According to vdW-DF, tetragonal Hf2Sr3S7 in I4/mmm, tetragonal (in the Ba3Hf2S7 lattice) has a calculated band gap of 0.71 eV.

According to LAK, orthorhombic ordered GeSe0.5S1.5 in Pmc2_1, orthorhombic (remark: doubtful: so small a gap may close between the k-points) has a calculated band gap of 0.09 eV.